Compound, Space group, Case, Method, Remark, Result
Fe₂PSiY, No. 107, -, HSE06, without LO-TO splitting, highest phonon wavenumber at q = 0 (without LO–TO splitting) 444 1/cm
MgCdHg3O5, P1, -, r²SCAN, doubtful: the cell and its end members may not have kept one structure, ΔH_mix relative to MgCd₄O₅ (I-4) and MgHg₄O₅ (I-4) -12.53 meV atom⁻¹
α-CO, P213, -, HSE06+D3, doubtful: two programs disagree under rVV10, mean atomic volume 22.0 Å³/atom
Br₃IO₂W₂, No. 1, -, r2SCAN+rVV10, -, DOS within ~0.2 eV of EF 0.269 states/eV per atom
Br₂H₂I₃In, No. 1, -, r2SCAN+D4, -, mean atomic volume 34.8 Å³/atom
AgMoPt₂, No. 123, -, SevenNet-l3i5 (machine-learned potential), -, bulk modulus B 179 GPa
MnFeCo2Ni8, Fmm2, -, rev-vdW-DF2, -, DOS within ~0.4 eV of EF 1.309 states/eV per atom; degree of spin polarisation around EF -40.41 %; maximum local spin moment 2.945 μB
Ag4SrSb2, R-3m, -, r²SCAN, -, lowest optical phonon frequency at Γ (imaginary shown as negative) 41.60 1/cm
Ba₂Mg₂OP₂, No. 139, -, GGA-PBEsol, -, me* 0.15 mₑ
BBrCd₂ClO₃Rb, No. 146, -, r²SCAN, -, E_f -1.84 eV per atom
TaPt2, Immm, -, HSE06, -, lowest optical phonon frequency at Γ (imaginary shown as negative) 110.1 1/cm
AlBGa₂N₃Sb, No. 6, at the lattice parameters of Ga₂BAlN₃As, SevenNet-l3i5 (machine-learned potential), without LO-TO splitting, highest phonon wavenumber at q = 0 (without LO–TO splitting) 855 1/cm
HfTa₂W₃, No. 38, -, GGA-PBEsol, -, resistivity ρ at 300 K 13.1 μΩ cm
Cu3TaS2Te2, Cmm2, -3% uniaxial strain along [010], GGA-PBEsol, -, mean atomic volume 22.1 Å³/atom
CuTa₂, No. 11, -, r²SCAN, without LO-TO splitting, highest phonon wavenumber at q = 0 (without LO–TO splitting) 213 1/cm
I₃Rb₂Tl, No. 71, "(001) biaxial strain, ε = +1.5%", LDA, without LO-TO splitting, highest phonon wavenumber at q = 0 (without LO–TO splitting) 91 1/cm
AgCuInSc, No. 216, "(001) biaxial strain, ε = +2%", HISS, -, calculated Eg 0.00 eV
La₂Na₂SSe₃, No. 156, -, evGW0@r2SCAN, -, calculated Eg 3.32 eV
AgCa₂, No. 139, -, HSE06, doubtful: it includes the strain energy of another functional's geometry, E_f -0.18 eV per atom
I₆KLaNa₂, No. 146, "(0001) biaxial strain, ε = +1.5%", PET-MAD-S 1.6 (machine-learned potential), -, mean atomic volume 43.6 Å³/atom
Pb2Hg3Te5, I-4m2, -, LDA, -, calculated minimum direct band gap 0.617 eV
F₂H₅N, No. 44, -, vdW-DF3-opt1, -, calculated minimum direct band gap 6.927 eV
VW, Fd-3m, +0.75% biaxial strain in the (111) plane, r2SCAN+SOC, -, DOS within ~0.2 eV of EF 0.923 states/eV per atom; avg. Fermi velocity vF 4.901 10⁵ m/s; total energy per atom referenced to zero strain 1.455 meV atom⁻¹; ⟨σ∥⟩ (tension positive) 2.139 GPa
Hf₂MgSn, No. 123, -, GGA-PBEsol, -, orientation-averaged ρλ product 10.72 10⁻¹⁶ Ω m²; basal-plane ρλ 9.996 10⁻¹⁶ Ω m²; product of resistivity and electron mean free path along the c direction 12.52 10⁻¹⁶ Ω m²; ν_VRH 0.272; polycrystalline longitudinal sound velocity 4.093 km/s; vt (polycrystal) 2.292 km/s